Computed values

Crystal, Functional, Remark, Result
Pnnm OsP2(010) on P63/mmc WSe2(0001), r2SCAN+rVV10 with HSE06 band edges, -, valence band offset ΔE_v (positive if lower in WSe₂) -0.85 eV; conduction band offset ΔE_c (positive if lower in WSe₂) -0.88 eV
Al₀.₄₃₇₅In₀.₅₆₂₅As/InP heterojunction (substrate: InP(110)), HSE06+SOC, -, conduction band offset ΔE_c (positive if lower in Al0.4375In0.5625As) -0.157 eV; valence band offset ΔE_v (positive if lower in InP) 0.242 eV; computed band gap of Al0.4375In0.5625As 1.299 eV; computed band gap of InP 1.384 eV
W₂C(101)/NaTmS₂(0001) interface, r2SCAN+rVV10, this method failed a lab check: work of separation, work of separation 1.17 J/m^2
Ta₄N₅(001)/Hf₂S(101̄2) interface, r2SCAN+rVV10, -, work of separation 3.05 J/m^2; minimum interfacial distance 2.25 Å; ΔΦ (Ta₄N₅ relative to Hf₂S) -1.12 eV
amorphous Hf₀.₁Zr₀.₉O₂ on top of SiGe, dielectric-dependent PBE0, a learned potential made the glass; this method failed its lab check, computed band gap of the dielectric 5.576 eV
KDyS₂(0001)/Bi₂O₂S(021) stack, r2SCAN+rVV10 with HSE06 band edges, 4f levels left out, valence band offset ΔE_v (positive if lower in Bi₂O₂S) 0.77 eV
PbTi₃O₇(100)/ScPdSb(110) stack, r2SCAN+rVV10 with HSE06 band edges, -, valence band offset ΔE_v (positive if lower in ScPdSb) -2.99 eV; conduction band offset ΔE_c (positive if lower in ScPdSb) -0.10 eV
Zr(0001) on Si3N4(10−10) (β-silicon nitride structure), r2SCAN+rVV10, -, interface spacing 1.79 Å